First-principles data

Task: estimate the DFT (r2SCAN) result for L12 NbZn₃ (space group No. 221) (remark: not checked against measurements).
Answer: Fermi surface area summed over both spins 20.4 Å⁻², mean Fermi velocity 6.50 ×10⁵ m/s and density of states at the Fermi level 0.321 states/(eV atom)

Q: What does DFT (PBEsol) give for MgCu2-type Al₂Lu (remark: not checked against measurements)?
A: The Fermi surface area summed over both spins is 22.0 Å⁻², the mean Fermi velocity is 4.96 ×10⁵ m/s and the density of states at the Fermi level is 0.642 states/(eV atom).